Calculated properties

Compound  Symmetry  Case  Theory  Remark  Result
Mn₂VCo₆Ge₃  Immm  -  r2SCAN+rVV10  -  computed E_gap 0.00 eV
ordered MoGe₀.₅Si₁.₅  P4mm  -  mBEEF  -  density of electronic states g(E) within roughly 0.2 eV on either side of the Fermi level 0.074 states/eV per atom
Hf2PdCu  P4/mmm  -  HISS  -  density of electronic states g(E) within roughly 0.2 eV on either side of the Fermi level 0.623 states/eV per atom; mean Fermi speed 3.924 10⁵ m/s
InGa₃P₂As₂  Cm  (010) face, 10.0 Å film  PBEsol  -  valence band maximum below the vacuum level 5.09 eV
NaCuMnSe₂  Cm  neutral interstitial Se, 30-atom cell  HSE06  -  computed widest band gap in the vicinity of the Fermi level 0.526 eV; computed E_gap (HOMO-LUMO) 0.524 eV; M_tot per cell 0.000 Bohr magnetons; maximum atom-resolved spin moment 4.303 Bohr magnetons
Ca₃Pt₂Ga₉  C2/m  neutral vacancy on the Ga sublattice (5-fold site), 28-atom cell, from the pure elements  optPBE-vdW  doubtful: it includes the strain energy of another functional's geometry  defect formation enthalpy ΔH_f 1.00 eV
Y6Ag4AlGa  C2/m  -  PET-OMAD-S (machine-learned potential)  -  volume per atom 22.9 Å3/atom
silver(II) oxide  P4₂/mmc  -  r2SCAN  -  incompressibility 120 GPa
TiMn₂Co₆As₆  R-3  -  r2SCAN  -  volume per atom 14.8 Å3/atom
NiAs-type aluminum arsenide  P6₃/mmc  Na-for-Al substitution, 4.17% Na  PBEsol  -  density of electronic states g(E) within roughly 0.4 eV on either side of the Fermi level 0.317 states/eV per atom
LiC₂HO₂  P-1  (010) face, 4.7 Å film  PBEsol  -  electron affinity 3.42 eV
TiWB2  Amm2  (110) surface, 6.6 Å film  WC  doubtful: it includes the strain energy of another functional's geometry  specific surface energy 3.58 J/m^2
CsRb2K2LiBi2  R-3m  -  PBEsol  doubtful: the gap is so narrow that the bands may be inverted  hole conductivity effective mass (directional harmonic mean) 0.892 mₑ
TiFe₂Co₅  I4/mmm  -  PET-OMat-S (machine-learned potential)  -  arithmetic mean of the Voigt and Reuss shear moduli 63.41 GPa; modulus of elasticity (Hill average) 168.5 GPa; c11 251.7 GPa; c12 70.90 GPa; c13 159.0 GPa; c33 221.9 GPa
Ta₄WC₅  I4/mmm  (001) face, 11.0 Å film  MS0  doubtful: it includes the strain energy of another functional's geometry  specific surface energy 1.54 J/m^2
NaCaIrH₆  F-43m  neutral Ir-on-Na antisite defect, 72-atom cell  r2SCAN  -  mean radial shift ⟨Δr⟩ of the defect's first neighbours (negative if inward) 0.022 Å; maximum host-atom displacement 0.147 Å